Computed values

We ran PET-MAD-S 1.6+D3(BJ) (machine-learned potential) on tetragonal AgInCl4 (I-4) (at 3 GPa) (remark: without LO-TO splitting) and found that its maximum zone-center phonon frequency (no LO-TO splitting) is 333 1/cm.

When cubic IrPTe (P2_13) is calculated with DFT-PBEsol, the electron band mass is 0.58 m_e.

When trigonal Sn2Ge3C (P3m1) is calculated with MACE-MPA-0 (machine-learned potential), the elastic stiffness coefficient c44 is 21.30 GPa, the Poisson's ratio (Voigt–Reuss–Hill average) is 0.336, the empirically estimated Vickers hardness is 3.451 GPa, the polycrystalline longitudinal sound velocity is 4.023 km s⁻¹, the S-wave velocity of the polycrystalline material is 2.002 km s⁻¹ and the Debye temperature from elastic constants is 236.3 K.

We ran PET-MAD-S 1.6+D3(BJ) (machine-learned potential) on CaNiF6 (R-3) (+3% uniaxial strain along [1-100]) and found that its V/N is 13 Å^3/atom.

When tetragonal LiAgIn2Se4 (I-4) is calculated with DFT-PBEsol (remark: doubtful), the static dielectric constant is 11.

We ran DFT-r2SCAN on monoclinic RuAl7 (P2/m) and found that its electronic DOS in a window of about ±0.2 eV centered on the Fermi energy is 0.365 states/eV per atom.

We ran HISS on trigonal InAl2N3 (P3m1) (+2.25% biaxial strain in the (10-10) plane) and found that its calculated band-gap energy is 2.6 eV.

We ran DD-r2SCANH on trigonal Ba3ZrSn2O9 (P-3m1) and found that its calculated smallest direct gap is 5.837 eV.